Within r2SCAN, Pt₃AuB [R3̄m] is found to have a ⟨q_Bader⟩(Pt) of -0.18 e, a ⟨q_Bader⟩(Au) of 0.00 e and a ⟨q_Bader⟩(B) of 0.54 e.
Within r2SCAN+rVV10, Al(SeH)Se [Pma2] is found to have an EFG tensor eigenvalue V_zz for Al of -2.05 ×10²¹ V/m², an EFG asymmetry (Al) of 0.85, an unsigned quadrupole coupling constant (QCC) of Al of 7.28 MHz, a maximum aluminum nuclear quadrupole resonance (NQR) frequency of 1.97 MHz, an EFG tensor eigenvalue V_zz for H of 1.21 ×10²¹ V/m² and an EFG asymmetry (H) of 0.00.